Computed values

* monoclinic K3BiF7 (space group Cm): r2SCAN shifted to the HSE06 gap refractive index for 589 nm light polarised parallel to the b-axis 1.47, RI at 589 nm (25° from the c axis) 1.48, n(589 nm) at 13° from the a axis 1.48